A Vac_Sc^{0} center in FeScBa2O6 (Fm-3m) (40 atoms/cell) was studied in N12 (remark: not the ground state), where its net spin moment of the cell equals 15 μB and its largest spin moment on one atom equals 2.090 μB.

Within N12, a P_S center in TiCu2Ag2S4 (I-42m) (substitution level 1/16) (remark: doubtful: the moment doesn't fit the electron count, so bands are partly filled on this k-mesh) is found to have a net spin moment of the cell of 0.699 μB and a largest spin moment on one atom of 0.082 μB.

A Sb_Zn center in Zn4SeTe3 (P-43m) (substitution level 1/16) was studied in PBEsol, where its net spin moment of the cell equals 0.926 μB and its largest spin moment on one atom equals 0.249 μB.

A neutral As vacancy in InAsO4 (Cmcm) (36-atom cell) was studied in PBEsol (remark: doubtful: the cell isn't fully relaxed), where its net spin moment of the cell equals 1 μB and its largest spin moment on one atom equals 0.273 μB.

A Ti_Cu center in chalcopyrite GaCuTe2 (substitution level 1/8) was studied in r²SCAN+D3(BJ)-ATM (remark: doubtful: the moment doesn't fit the electron count, so bands are partly filled on this k-mesh), where its net spin moment of the cell equals 2.185 μB and its largest spin moment on one atom equals 1.545 μB.

A W_Te^{0} center (site 1 of 3) in W2SeTe3 (P-3m1) (48 atoms/cell) was studied in rVV10 (remark: doubtful), where its net spin moment of the cell equals 0.185 μB and its largest spin moment on one atom equals 0.043 μB.

Se substituting for Ag in delafossite AgInO2 (R-3m) (1 in 16) was studied in OFR2, where its net spin moment of the cell equals 1 μB and its largest spin moment on one atom equals 0.299 μB.

Within PBEsol, a Vac_Ti^{0} center (site 3 of 3) in H2Ti6O13 (C2/m) (42 atoms/cell) (remark: doubtful: two programs disagree under PBEsol) is found to have a net spin moment of the cell of 2 μB and a largest spin moment on one atom of 0.445 μB.